Calculated properties

formula; symmetry; case; functional; remark; result
polar orthorhombic (Pca21) Hf0.5Zr0.5O2 with Y on 6.25% of the cation sites and compensating vacancies on 1.56% of the O sites; -; (111) film, 0% epitaxial strain, one Hf15Zr15Y2O63 SQS supercell; r2SCAN+rVV10; -; "effective CN of Y 6.4; mean interatomic distance from Y to its bonded neighbors 2.258 angstrom; effective CN of Hf 6.7; mean interatomic distance from Hf to its bonded neighbors 2.132 angstrom; effective CN of Zr 6.6; mean interatomic distance from Zr to its bonded neighbors 2.142 angstrom"
fluorinated β-Ga2O3(010), with 2.9 terminal F and 8.7 bridging F per nm²; -; etch step HBr(g) → Br (on 1 Ga) + H (on 1 O) (HBr splitting its H-Br bond, starting over Ga and O), 1.37 nm² surface cell; RPBE//r2SCAN+rVV10; "not checked against measurements; the surface is metastable, as it has a lower form"; "reaction barrier measured from the adsorbed initial state 0.53 eV; saddle-point energy relative to the separated-reactant asymptote 0.51 eV; activation energy of the reverse reaction 0.51 eV"
α-cristobalite SiO2(101) with 4.9 single silanols per nm²; -; reaction aniline → NHPh* + H* (by N-H scission, opening one of the surface's Si-O bonds), 1.63 nm² cell; optB88-vdW//r2SCAN+rVV10; not checked against measurements; ΔE_r for forming the adsorbed products from the non-interacting reactants 0.69 eV
wurtzite AlN; P63mc; B on Al's site, neutral, averaged over directions; HSE06 (partly with r2SCAN force constants) + T-matrix and Boltzmann transport; the same calculation in r2SCAN missed its lab check; "defect concentration at which κ_latt(300 K) is 10% below its defect-free value 2.9e+19 cm⁻³; defect concentration at which κ_latt(300 K) is 50% below its defect-free value 4.9e+20 cm⁻³"
product complex of the gas-phase reaction HfCpCl3 + Si(OSiH3)3 → HfCpCl2 + SiCl(OSiH3)3; -; "doublet; second reactant: a molecular model of an E′ centre, which is a threefold Si with an unpaired electron; surface modeled: silica"; PW6B95-D3(BJ)//ωB97X-D3(BJ); "not checked against measurements; strong spin-orbit coupling is left out"; enthalpy minus the summed enthalpies of the isolated reactants, all at 298 K -61.5 kJ/mol
tantalum nitride; P-6m2, No. 187; C_{i} migration, at rest C takes a site of N and pushes that atom out, in the slowest direction, along [001]; PBEsol + harmonic transition-state theory on rescaled r2SCAN geometries and vibrations; "not checked against measurements; a lower path may have been missed; most of the impurity would be trapped at vacancies, so a measured diffusivity would be lower"; "log10 of the diffusion coefficient in m²/s at 100 °C -48.2; log10 of the diffusion coefficient in m²/s at 400 °C -29.9; log10 of the diffusion coefficient in m²/s at 800 °C -21.4; apparent activation energy of the diffusion coefficient at 400 °C 3.05 eV; log10 of the diffusion pre-exponential factor D_0 (m²/s) at 400 °C -7.1"
the aqueous oxidation of the Si-Si bond of Si(OH)2-Si on an edge of a ten-atom cage cut from silicon and capped with H, as on a (100) face (a cluster model of silicon) by H2O2; -; 3 further explicit waters, etchant at 1 mol/L, multistep oxidation; ωB97M-V/SMD//B3LYP-D4; "this method missed its lab check; in ωB97M-V/SMD it lies below a neighboring minimum, so is no barrier from that side"; ΔG‡(TS1) vs. separated reactants (Si–O formation + H transfer, 25 °C) 68.0 kJ/mol
α-gallium nitride; -; As replacing Ga, charge +1, spin 1/2, about C3v symmetry, nucleus: N with 4 Ga at 1.93 to 1.95 Å, 3.05 Å from the atom with the most spin, mean of 3 alike; r2SCAN on HSE06 geometries; "this charge is never the stable one; in a test radical the isotropic part was over 25% off the all-electron value"; "isotropic part of the nitrogen-14 hyperfine tensor 5.91 MHz; axial part b of the ¹⁴N hyperfine interaction (A∥ = a_iso + 2b) 0.64 MHz"
aqueous oxidation of the Si-Si bond of Si(OSiH3)(SiH3)(OH)-SiH3 (a cluster model of silicon with oxygen) by HO2⁻; -; stepwise oxidative pathway, 1 M etchant, 3 added explicit waters; ωB97M-V/SMD//B3LYP-D4; "this method missed its lab check; the change with temperature is unreliable"; "effective activation Gibbs energy at 80 °C (maximum rise above the lowest preceding minimum, reactants included) 30.7 kJ/mol; log10 of the Eyring rate constant per bond (s⁻¹) at 80 °C and 1 M etchant 8.3"
amorphous fluorinated silicon oxide (SiOF) with 7 at.% fluorine (simulation cell Si36F8O68); -; reaction Si-F + HBr → Si-Br + HF of one molecule with one Si-F bond, for a single site chosen for its low-energy transition state, bond length 1.59 Å, the Si under attack bound to 1 F and 3 O and the departing F to 1 Si; transition-state theory on r2SCAN+rVV10; "not checked against measurements; the glass is a bond-switching model; may be several orders of magnitude too high; no tunnelling or back reaction"; "intrinsic rate constant at 25 °C with the molecule in place at the bond (log10 of the value in s⁻¹) -15.8; decadic logarithm of the rate in s⁻¹, normalised per bond, with the dissolved molecules in equilibrium with 1 bar of gas at 25 °C -19.0"
the reaction Ir(acac)(CO)2* → Ir(CO)2* + acac* on Al/Ir-terminated IrAl(110); -; acac: acetylacetonate; harmonic transition-state theory on optB88-vdW//rev-vdW-DF2; "the same calculation in rev-vdW-DF2 missed its lab check on barriers; DFT didn't follow the whole path"; "log10 of the rate constant of the forward reaction in s⁻¹ at 200 °C 2.3; log10 of the rate constant of the forward reaction in s⁻¹ at 300 °C 3.9; log10 of the rate constant of the forward reaction in s⁻¹ at 400 °C 5.0; log10 of the reverse rate constant in s⁻¹ at 300 °C, per site at unit coverages -0.7; common logarithm of the reaction probability per molecule striking the surface from the gas at 300 °C 0.0"
reaction MoH2(Cp)* → MoH(Cp)* + H* on Mo/N-terminated β-Mo2N(001); -; -; r2SCAN+rVV10//rev-vdW-DF2; this method puts whole depositions too far uphill; ΔE_rxn (species adsorbed separately) 0.20 eV
wurtzite GaN co-doped with Zn (8.33% of cation sites) and Ge (8.33% of cation sites); -; cell and ions relaxed to zero stress, single Ga40Zn4Ge4N48 SQS cell; LDA; the same calculation in HSE06 missed its lab check; calculated VBM–CBM gap (counting any defect levels) 1.49 eV
aqueous [WO(OH)4(H2O)]⁻ ion; -; octahedral, one unpaired electron; B3LYP-D4/C-PCM with 12 explicit outer waters; -; "mean W=O distance 1.747 angstrom; mean tungsten–oxygen distance for coordinated OH⁻ 2.007 angstrom; mean W–O(H2O) bond length 2.532 angstrom; average number of hydrogen bonds donated to outer-sphere water molecules 6; ⟨n_HB⟩ accepted from outer-shell waters 8.5"
the gas-phase reaction P(NEt2)3 → P(NHEt)(NEt2)2 + C2H4; -; -; ωB97M-V//PBE0-D3(BJ); not checked against measurements; "one-step enthalpy of the transition state relative to the reactants at 298 K 285.0 kJ/mol; ΔG‡ (298 K, 1 bar), one step 286 kJ/mol; ΔG‡ (500 K, 1 bar), one step 286 kJ/mol; ΔG‡ (700 K, 1 bar), one step 286 kJ/mol"
gaseous GaHMe2; -; name: hydridodimethylgallium; ωB97M-V//ωB97X-D3(BJ); -; VIE 9.89 eV